Calculated properties

With vdW-DF3-opt2, we obtain for the (110) facet of Ir2O2F3 (space group #15) (film thickness 8.7 Å) an electronic density of states near the Fermi level (within about 0.2 eV) of 0.681 states/eV per atom.

With HISS, we obtain for the (110) facet of GaZr2Y (space group #63) (film thickness 8.3 Å) an electronic density of states near the Fermi level (within about 0.2 eV) of 0.743 states/eV per atom.

Calculations on AlNi2Nd2 (space group #71) with PBEsol+SOC yield an electronic density of states near the Fermi level (within about 0.2 eV) of 2.701 states/eV per atom, a maximum spin magnetic moment on a single atom of 3.044 μ_B and a largest magnitude of the atomic orbital moment μL of 2.204 μ_B.

Calculations on a (110)-oriented film of Pd2NbZr3 (approx. thickness: 10 Å, orientation: {110} (parent cubic basis)) with HISS yield an electronic density of states near the Fermi level (within about 0.2 eV) of 0.872 states/eV per atom.

With r²SCAN, we obtain for the (001) facet of Ru2W (space group #141) (film thickness 11.7 Å) an electronic density of states near the Fermi level (within about 0.2 eV) of 0.822 states/eV per atom.

Calculations on the (100) surface of SrRh2Sn2 (space group P4/nmm) (4.5 Å film) with r2SCAN+SOC yield an electronic density of states near the Fermi level (within about 0.2 eV) of 0.471 states/eV per atom.

Calculations on uranium dibismuthide (space group #129) with rMS-RPBEl (remark: not the ground state) yield an electronic density of states near the Fermi level (within about 0.2 eV) of 2.271 states/eV per atom, a near-EF spin polarization of 81.56 % and a maximum spin magnetic moment on a single atom of 2.089 μ_B. Experiment gives it an ordered moment of 2.1 μB (Cu2Sb type, for U, neutron diffraction).

With TASK, we obtain for Mo3Ta2 (space group #123) an electronic density of states near the Fermi level (within about 0.2 eV) of 0.505 states/eV per atom.

Calculations on the (001) facet of Cu5CoY6 (space group #71) (film thickness 7.2 Å) with r2SCAN+rVV10 (remark: doubtful) yield an electronic density of states near the Fermi level (within about 0.2 eV) of 0.820 states/eV per atom.

Calculations on the (11-20) facet of Si4C (space group #166) (film thickness 3.5 Å) with r²SCAN (remark: doubtful) yield an electronic density of states near the Fermi level (within about 0.2 eV) of 0.224 states/eV per atom.

With HSE, we obtain for the (110) facet of Al5Ga4Zn (space group #10) (film thickness 4.1 Å) an electronic density of states near the Fermi level (within about 0.2 eV) of 0.328 states/eV per atom.

With GGA-PBEsol, we obtain for the (11-20) facet of Pt2LaSrAs2 (space group #164) (film thickness 6.4 Å) an electronic density of states near the Fermi level (within about 0.2 eV) of 0.883 states/eV per atom.

With HSE, we obtain for the (010) surface of Hf2NbAl (space group Cmcm) (14.8 Å film) an electronic density of states near the Fermi level (within about 0.2 eV) of 0.857 states/eV per atom.

Calculations on the (100) facet of RhIrBaSi2 (space group #119) (film thickness 8.2 Å) with r²SCAN yield an electronic density of states near the Fermi level (within about 0.2 eV) of 0.433 states/eV per atom.

With BLYP, we obtain for the (100) facet of AuPtW (space group #129) (film thickness 5.5 Å) an electronic density of states near the Fermi level (within about 0.2 eV) of 0.635 states/eV per atom.

Calculations on the (110) surface of TiRuFeAl (space group F-43m) (4.2 Å film) with LDA+SOC yield an electronic density of states near the Fermi level (within about 0.2 eV) of 1.067 states/eV per atom, a maximum spin magnetic moment on a single atom of 1.428 μ_B and a largest magnitude of the atomic orbital moment μL of 0.068 μ_B.